* K10N3I [P-6m2, hexagonal], +1.2% [0001] uniaxial strain: CHGNet 0.3.0+D3(BJ) (machine-learned potential) energy relative to the unstrained cell 0.284 meV/atom, uniaxial stress, positive in tension 0.256 GPa
* LaH2F [P6/mmm, hexagonal], uniaxial [11-20] strain of +2%, laterally clamped: DFT-PBEsol energy relative to the unstrained cell 1.907 meV/atom, uniaxial stress, positive in tension 2.060 GPa
* Co2VTiSi2 [P21/m, monoclinic], +1% isotropic strain within the (001) plane: MACE-MPA-0 (machine-learned potential) energy relative to the unstrained cell 2.135 meV/atom, mean in-plane stress, positive in tension 2.686 GPa
* ZnC2S4 [P21/c, monoclinic], -1.5% [001] uniaxial strain: r²SCAN+D3(BJ) energy relative to the unstrained cell 0.398 meV/atom, uniaxial stress, positive in tension -0.439 GPa
* PbZrO3 [Amm2], +3% biaxial strain in the (001) plane, other dimensions held: DFT-PBEsol (remark: doubtful) energy relative to the unstrained cell 25.85 meV/atom
* hexagonal-diamond Ge, +1.2% isotropic strain within the (0001) plane: Tersoff (force field) energy relative to the unstrained cell 3.656 meV/atom, mean in-plane stress, positive in tension 2.113 GPa
* Mg2TiGeO6 [R3], +1% biaxial strain in the (0001) plane: rigid-ion Morse (force field) energy relative to the unstrained cell 2.725 meV/atom, mean in-plane stress, positive in tension 4.210 GPa
* V2LiO4 [Fd-3m, cubic], -0.75% isotropic strain within the (001) plane: CHGNet 0.3.0 (machine-learned potential) energy relative to the unstrained cell 0.023 meV/atom, mean in-plane stress, positive in tension -0.085 GPa
* Al6TaTi [Cmmm, orthorhombic], +1.5% isotropic strain within the (001) plane: EAM (force field) energy relative to the unstrained cell 3.145 meV/atom, mean in-plane stress, positive in tension 1.903 GPa
* Fe2PtPdNi8 [P2/m], +1% biaxial strain in the (001) plane: EAM (force field) energy relative to the unstrained cell 2.162 meV/atom, mean in-plane stress, positive in tension 2.986 GPa
* wolframite-type ScNbO4 [P2/c], -2% biaxial strain in the (001) plane: rSCAN energy relative to the unstrained cell 9.755 meV/atom, mean in-plane stress, positive in tension -6.447 GPa
* β-Y2Si2O7, uniaxial [001] strain of +1.6%, laterally clamped: MACE-MPA-0 (machine-learned potential) energy relative to the unstrained cell 1.959 meV/atom, uniaxial stress, positive in tension 2.897 GPa
* Mn2Ta Laves phase, -2% isotropic strain within the (10-10) plane: MACE-MPA-0 (machine-learned potential) energy relative to the unstrained cell 9.197 meV/atom, mean in-plane stress, positive in tension -5.880 GPa
* Tl-2201 (CuBa2Tl2O6) [I4/mmm, tetragonal], under biaxial strain of +3% in the (100) plane, other dimensions fixed: DFT (LDA) energy relative to the unstrained cell 17.71 meV/atom, mean in-plane stress, positive in tension 5.763 GPa
* LaCuOSe [P4/nmm], +2% biaxial strain in the (001) plane: DFT-PBEsol energy relative to the unstrained cell 6.203 meV/atom, mean in-plane stress, positive in tension 2.836 GPa
* Ti2PbCaO6 [Pmm2, orthorhombic], -0.75% [010] uniaxial strain: CHGNet 0.3.0 (machine-learned potential) (remark: doubtful: it relaxed to a cell whose proportions differ from the given one's by over 8%) energy relative to the unstrained cell 0.214 meV/atom, uniaxial stress, positive in tension -0.580 GPa
* LaYCl6 [P-6, hexagonal], +2% isotropic strain within the (0001) plane: PET-OMat-S+D3(BJ) (machine-learned potential) energy relative to the unstrained cell 2.216 meV/atom, mean in-plane stress, positive in tension 0.700 GPa
* In2Te3 [Imm2, orthorhombic], +2% [001] uniaxial strain: PBE+D3(BJ) energy relative to the unstrained cell 1.024 meV/atom, uniaxial stress, positive in tension 0.467 GPa
* TaFePb2O6 [P4/mmm, tetragonal], strained +1.8% in shear between [110] and [001]: MACE-MPA-0 (machine-learned potential) (remark: not the ground state) energy relative to the unstrained cell -0.412 meV/atom, shear stress 0.745 GPa
* NiCo2Si6 [Immm, orthorhombic], +1% [001] uniaxial strain: GFN1-xTB (tight binding) energy relative to the unstrained cell 0.434 meV/atom, uniaxial stress, positive in tension 1.033 GPa
* CdHgAsI [R3m], -3% biaxial strain in the (0001) plane, other dimensions held: DFT-PBE energy relative to the unstrained cell 18.14 meV/atom, mean in-plane stress, positive in tension -2.800 GPa
* ordered Zr0.25Ti0.75O2 [C222, orthorhombic], under biaxial strain of +2.4% in the (010) plane, other dimensions fixed: PET-MAD-S 1.6+D3(BJ) (machine-learned potential) energy relative to the unstrained cell 19.42 meV/atom, mean in-plane stress, positive in tension 10.10 GPa
* PdTaNbS6, sheet, +2% biaxial strain in its plane: SevenNet-0 (machine-learned potential) energy relative to the unstrained cell 7.200 meV/atom, mean in-plane stress, positive in tension 1.669 N/m
* Sn3TiS4Se4 [P3m1, trigonal], -2% [0001] uniaxial strain: PBE+D3(BJ) energy relative to the unstrained cell 1.310 meV/atom, uniaxial stress, positive in tension -0.735 GPa